DFT results

crystal, space group, system, theory, remark, result
one Ar atom on free-standing pristine monolayer InSe, -, permeation TS, r2SCAN+rVV10, -, "distance d from the membrane midplane 2.01 Å; QTAIM charge of Ar -0.11 e; distance d(Ar–In) from the guest Ar to the sheet's closest In 2.69 Å; distance d(Ar–Se) from the guest Ar to the sheet's closest Se 2.80 Å; pore widening, taken as the average in-plane shift of the nearest atoms away from the guest 0.38 Å; maximum atomic displacement Δr_max within the membrane 0.44 Å"
gaseous Mo(PF3)5, -, name: pentakis(trifluorophosphine)molybdenum, ωB97M-V//ωB97X-D3(BJ), not checked against measurements, vertical IP 9.00 eV; IP_ad 8.26 eV; EA_v 2.15 eV; adiabatic electron affinity EA_ad 2.63 eV; first VDE of the corresponding monoanion 3.16 eV
carbon-doped oxide (SiCOH) with one CH3 per Si (amorphous Si22C22O33H66 model), -, "reaction Si-O + H2 → Si-H + H-O of one molecule with one Si-O bond, at a typical Si–O–Si linkage of 148°, breaking bond 1.63 Å, target Si bonded to 3 O and 1 C, leaving O to 2 Si", rev-vdW-DF2 on r2SCAN+rVV10 geometries, the same calculation in r2SCAN+rVV10 missed its lab check on reaction energies; the glass is a bond-switching model, "Δ_rE relative to the infinitely separated molecule and glass, negative if exoergic 1.27 eV"
cubic diamond (C), -, "Mo substitutional, net charge +1, 1 unpaired e⁻, 1E20 defects/cc, free-carrier scattering omitted", PBEsol (partly with r2SCAN force constants) + T-matrix and Boltzmann transport, "the same calculation in r2SCAN missed its lab check on dopants that give free carriers; leaves out scattering by the defect's spin or reorientation; rough, as its electronic state depends on the k-points; sensitive to a small gap between the defect's levels", κ_L at 200 K 303 W m-1 K-1; κ_L at 400 K 336 W m-1 K-1; κ_L at 600 K 329 W m-1 K-1
a-InGaZnO (In:Ga:Zn = 3:1:1), -, "H atom (of a hydroxyl; nearest O at 0.993 and 1.65 Å; its O has Ga at 1.88 Å (which has 4 O), In at 2.36 Å (5 O)) at an O vacancy holding two H (charge +2; as one H on metal and a hydroxyl; the missing O was bonded to 3 In and 1 Ga; nearest metals Ga at 1.7 Å, In at 2.3 Å, In at 2.6 Å, In at 2.9 Å and In at 3.3 Å)", LAK on r2SCAN geometries, "such values missed their lab check, which had only other elements; a learned potential made the glass", ²H C_Q 0.202 MHz; quadrupole asymmetry parameter η 0.11
the gas-phase ligand exchange Co(tmeda)Cl2 + Si2H6 → CoH(tmeda)Cl + SiH3SiH2Cl, -, tmeda: tetramethylethylenediamine, ωB97X-D3(BJ), -, "length of the new silicon–chlorine bond in the second reaction product 2.06 Å; Si-Cl Mayer BO (bond formed, product 2) 1.11; net charge on the second product's reaction-site silicon from Hirshfeld population analysis 0.25 e"
monoclinic HfO2, -, "C substituting for O, O site, CN = 4 (Hf), d_avg = 2.20 Å, M = 1 μB (q = +1), 0 μB (q = 0), metastable at q = +1", HSE06 + one-dimensional multiphonon theory, "one charge is never the lowest (negative U); other routes probably dominate; depends on where the coupling is taken; such values missed their lab check badly, and real capture can be far faster", "electron capture cross section by direct multiphonon emission at room temperature for the defect in charge state +1 6.3e-20 cm²; electron capture cross section by direct multiphonon emission at 150 K for the defect in charge state +1 8.1e-21 cm²; electron capture cross section by direct multiphonon emission at 450 K for the defect in charge state +1 5.6e-19 cm²; direct multiphonon rate coefficient for electron capture at room temperature into the defect with initial charge q = +1 5.9e-13 cm³/s; thermal activation energy of σ_n near 300 K, electron capture at q = +1 0.12 eV"
V_Si near the interface of Si0.75Ge0.25 grown pseudomorphically on Si(001), -, "depth 7.5 Å in Si (interface 1), site coordinated by 4 Si", HSE06, one site in one model; one charge is only metastable; this method missed its lab check, thermodynamic transition level ε(+1/0) relative to the Si valence band maximum 0.16 eV; (+1/0) charge transition level below the CBM of Si 0.97 eV
reaction Ru(PhEt)* → Ru(cyclo[C(CHCH3)CHCHCHCHCH])* + H* on Ru(10-11), -, PhEt: ethylbenzene, harmonic transition-state theory on optB88-vdW//rev-vdW-DF2, the same calculation in rev-vdW-DF2 missed its lab check on barriers, "log10 of the forward rate coefficient in s⁻¹ at 200 °C 7.3; log10 of the forward rate coefficient in s⁻¹ at 300 °C 8.3; log10 of the forward rate coefficient in s⁻¹ at 400 °C 9.0; 300 °C reverse rate constant per site at unit coverages, log10(k/s⁻¹) 2.0"
amorphous SiO2 network, -, "one CH4 molecule, guest at the saddle point in one glass model's migration bottleneck, inside a ring with 7 Si and 7 O members, centred 2.26 Å from the nearest atom before gas insertion, tightest contact H to O 2.13 Å", r2SCAN+rVV10, a learned potential made the glass, rigid-host harmonic frequency ω of guest mode 13 (in descending order of frequency) 360 cm^-1; rigid-host harmonic frequency ω of guest mode 14 (in descending order of frequency) 240 cm^-1
"indium zinc oxide (amorphous, 1 In per 3 Zn)", -, "In atom (bonded to 5 O; 3.87 Å from the defect) at an O vacancy holding one H (charge -1; as H on metal; the missing O was bonded to 2 In and 2 Zn; nearest metals Zn at 1.8 Å, In at 2.0 Å, In at 2.3 Å, Zn at 2.4 Å and Zn at 3.3 Å)", r²SCAN, "such values missed their lab check, which had only other elements; a learned potential made the glass; it may ionize in a larger cell; metals trap two of the electrons, and in HSE06 such forms are almost never as stable as charge +1", C_Q(¹¹⁵In) 84 MHz; quadrupole asymmetry parameter η 0.46
Be-Sn co-doped wurtzite GaN with 8.33% Be and 8.33% Sn on the cation sites, -, "cell and ions relaxed to zero stress, single Ga40Be4Sn4N48 SQS cell", PBEsol, the same calculation in r2SCAN+rVV10 missed its lab check, "high-frequency dielectric constant perpendicular to the c axis 6.10; extraordinary component of the high-frequency dielectric tensor, E ∥ c 6.38"
Ni5Al3, Cmmm, "Al on Ni's site, the 4e Ni site, with the a axis shorter than b", PBEsol + defect scattering theory, not checked against measurements, "average residual resistivity per at.% over crystal directions, dilute limit 19.3 μΩ cm per at.%"
planar-constrained hexagonal h-GaN with 33.3% of the cations replaced by Sc, -, "ε_xx = ε_yy = -2% referred to the wurtzite phase's (0001) plane, one SQS realization, Ga32Sc16N48", r²SCAN, not checked against measurements, energy relative to the wz film 444.2 meV per formula unit
prereaction complex for CH3CH2OH(g) + Si(O)(OSiH3)3(g) → CH2CH2OH(g) + Si(OH)(OSiH3)3(g), -, "doublet; second reactant: a molecular model of a non-bridging oxygen, which is an Si-O radical; surface modeled: silica", PBE0-D3(BJ)//ωB97X-D3(BJ), not checked against measurements, ΔH(298 K) relative to separated reactants -37.0 kJ/mol
Mg-Hf co-doped wurtzite AlN with 16.7% Mg and 16.7% Hf on the cation sites, -, "film orientation (0001), +3% biaxial strain, single quasi-random Al32Mg8Hf8N48 supercell, mono-domain", r²SCAN, not checked against measurements, elastic stiffness constant C11 281 GPa; elastic stiffness constant C12 114 GPa; elastic stiffness constant C13 118 GPa; elastic stiffness constant C33 155 GPa; elastic stiffness constant C44 119 GPa